Computed values

| Formula | Space group | Method | Sb NQCC (absolute value) [MHz] | Highest nuclear quadrupole resonance frequency of antimony [MHz] |
|---|---|---|---|---|
| Ag2AlSbSe4 | No. 1 | r2SCAN+rVV10 | 135 | 40.2 |